First-principles data

1. TaNTe (P4/nmm): rVV10 calculated density 9.091 g cm⁻³, mean nearest-neighbour distance 2.447 Å, a-axis length 3.605 Å, length of lattice vector c 9.068 Å, average nearest-neighbor distance at the 4-coordinate Ta site 2.110 Å
2. trigonal Mo2CrTiN4 (P-3m1): MACE-MPA-0 (machine-learned potential) lowest optical-branch frequency at the BZ center (negative for an imaginary mode) 117.8 1/cm
3. triclinic C4H12Br6O4Ta2 (P-1), -4.5% biaxial strain in the (001) plane: HSE06+D3 theoretical energy band gap 3.59 eV
4. cubic Ru7Al (Fm-3m), +6.75% shear strain between [110] and [001]: r²SCAN mean nearest-neighbour distance 2.618 Å, minimum first-shell distance around Ru 2.618 Å, largest Ru–ligand distance in the first coordination shell 2.746 Å
5. trigonal NaTlZn2P2 (P-3m1): r²SCAN theoretical energy band gap 0.63 eV
6. monoclinic AuCl3 (P21/c), at 2 GPa: r2SCAN+D3(BJ) theoretical energy band gap 1.36 eV
7. tetragonal WAl8 (I4/mmm): r2SCAN+rVV10 density of states within about 0.2 eV of the Fermi energy 0.460 states/eV per atom
8. AlGa2N2P (P3m1): r²SCAN calculated density 4.559 g cm⁻³, mean nearest-neighbour distance 1.992 Å, a-axis length 3.363 Å, length of lattice vector c 8.383 Å
9. cubic AuZn5 (F-43m): TPSS (remark: doubtful: it includes the strain energy of another functional's geometry) relative energy vs. the Cmmm polymorph 63.76 meV/atom
10. rhombohedral HgGaN3O6 (R3): SG4 electron effective mass 0.39 m_e
11. orthorhombic MgHg2S3 (Imm2): r²SCAN atomic volume 24.8 Å^3/atom
12. rhombohedral Co2Pt2Ni3 (R-3m), -3.6% uniaxial strain along [1-100]: r²SCAN net magnetization 0.96 μB per atom
13. CH4N2Se (P21212), at 2 GPa: HSE06+D3 a-axis length 3.815 Å, cell length b 7.802 Å, length of lattice vector c 5.589 Å, calculated density 2.456 g cm⁻³, mean nearest-neighbour distance 1.157 Å, minimum first-shell distance around H 1.014 Å
14. cubic Si3As4 (P-43m), -3% uniaxial strain along [111]: PET-MAD-S 1.6 (machine-learned potential) lowest optical-branch frequency at the BZ center (negative for an imaginary mode) 96.39 1/cm
15. orthorhombic Mo4Au (Fmmm): optB88-vdW density of states within about 0.2 eV of the Fermi energy 0.660 states/eV per atom
16. tetragonal ordered PbS0.25Te0.75 (P4/mmm), +2% uniaxial strain along [001], other dimensions held: r²SCAN strain energy per atom 4.380 meV/atom, longitudinal stress in uniaxial tension (+) or compression (−) 2.055 GPa